r²SCAN predicts that a neutral Zn vacancy in Sr2ZnIn2 (C2/m) (30-atom cell) has a DOS within ~0.4 eV of EF of 0.653 states/eV per atom. SOGGA11 predicts that neutral Ga_P (site 1 of 2) in ordered GaP₀.₂₅As₀.₃₇₅Sb₀.₃₇₅ (Pm) (32-atom supercell) has a theoretical occupied-unoccupied gap of 0.000 eV. DFT-LDA predicts that neutral V_Sn (site 5 of 5) in ZnSn₇O₈ (Amm2) (32 atoms per supercell, pure elements as reference) (remark: doubtful: it includes the strain energy of another functional's geometry) has an energy of formation of 2.99 eV. DFT-LDA gives BiSb₁₁Te₁₂ (Pm) (small pair separation) (remark: doubtful: it includes the strain energy of another functional's geometry) a pair interaction energy (negative = attractive) of -0.005 eV. GGA-PBEsol predicts that Sc₂SbS (R3̄m) has an elastic tensor component C13 of 69.11 GPa, an elastic tensor component C33 of 143.2 GPa, an elastic tensor component C44 of 72.81 GPa, a Poisson's ratio (Voigt–Reuss–Hill average) of 0.257, a vL (polycrystal) of 5.598 km s⁻¹ and an aggregate shear-wave velocity VS of 3.202 km s⁻¹. r²SCAN gives neutral Hᵢ in PdMgSrBa (R3m) (28-atom supercell) a DOS within ~0.4 eV of EF of 0.682 states/eV per atom. PET-MAD-S 1.6 (machine-learned potential) gives NbRbCl₆ (R3̄m) a ΔEf of -1.75 eV per atom. HSE predicts that the (100) surface of AgMnO2 (C2/m) (10.7 Å film) (remark: not the ground state) has a maximum local spin moment of 3.516 μB. PET-OMat-S (machine-learned potential) predicts that Co substituting for Pd in Nb2MnPd (P4/mmm) (1 in 8) has an energy of substitution of 0.98 eV. r²SCAN predicts that CuV₁₂Ge₃ (Pmmm) has a lattice parameter a of 4.718 angstrom, a b lattice parameter of 4.734 angstrom and a cell length c of 9.423 angstrom. DFT-LDA gives neutral V_Al (next to 1 As and 3 P) in AlIn₂P₂As (Cm) (36 atoms per supercell, pure elements as reference) (remark: doubtful: it includes the strain energy of another functional's geometry) an energy of formation of 3.80 eV. r2SCAN+SOC predicts that neutral V_Mg in ZnPdZrMg (F4̄3m) (32 atoms per supercell, pure elements as reference) has an energy of formation of 2.49 eV. MACE-MPA-0 (machine-learned potential) predicts that LuY₃LaP₅ (Cm) has a Debye temperature derived from elastic moduli of 382.4 K. DFT-LDA gives a nanosheet of SiBiTe₃ a theoretical max. energy gap near EF of 1.278 eV and a theoretical occupied-unoccupied gap of 1.278 eV. GAM predicts that Ti2In5 (P4/mbm) has a DOS within ~0.4 eV of EF of 0.670 states/eV per atom. r2SCAN+rVV10 predicts that AlNi₄ (I4/m) has a ΔEf of -0.27 eV per atom. AM05 gives WH (P3̄m1) a DOS within ~0.4 eV of EF of 0.369 states/eV per atom. GGA-PBEsol predicts that ZnGePAs (Cc) has a theoretical lowest direct bandgap of 0.763 eV. r²SCAN predicts that a neutral Ca vacancy (site 3 of 3) in Ba5Sr2Ca5 (C2/m) (36-atom cell, from the pure elements) has an energy of formation of 0.87 eV. r²SCAN predicts that the (100) face of Zn₂Au₂Sr (P4/nmm) (9.0-Å-thick slab) (remark: doubtful: the k-mesh, or the interpolation on it, may be too coarse) has a DOS within ~0.2 eV of EF of 0.409 states/eV per atom. SG4 gives Pb_Ti in ordered TiW₀.₅Mo₀.₅Se₄ (Imm2) (site fraction 1/4) a DOS within ~0.4 eV of EF of 0.383 states/eV per atom. HSE gives the (010) face of La₆PAs₅ (C2/m) (19.4-Å-thick slab) an E_vac − EF of 3.51 eV. DFT-LDA predicts that neutral Snᵢ in ordered Sn₀.₆Ge₀.₄Se₂ (P1̄) (30-atom supercell) has a theoretical occupied-unoccupied gap of 0.000 eV. r²SCAN predicts that Au_Si (site 2 of 3) in Nb₅Si₃ (Fmmm) (site fraction 1/12) (remark: doubtful) has an energy of substitution of 2.31 eV.